Within PBE+D3(BJ), BaO$_{10}$ [P4/mcc] is found to have an average volume per atom of 14 Å^3/atom.